DFT results

When the Sn_Hf-Sr_Hf complex in m-HfO₂ (minimum-energy configuration at every charge state) is calculated with HSE06 hybrid DFT (remark: not checked against measurements), the change in formation energy at a hydrostatic volume change of -1.5% (charge -2, Fermi level at the valence band top) is 311 meV, the change in formation energy at a hydrostatic volume change of +1.5% (charge -2, Fermi level at the valence band top) is -300 meV, the change in formation energy at -2% biaxial strain in the (001) plane (charge -2, Fermi level at the valence band top) is 600 meV, the change in formation energy at +2% biaxial strain in the (001) plane (charge -2, Fermi level at the valence band top) is -541 meV, the change in formation energy at -1% strain under uniaxial stress along [100] (charge -2, Fermi level at the valence band top) is 166 meV and the change in formation energy at +1% strain under uniaxial stress along [100] (charge -2, Fermi level at the valence band top) is -173 meV.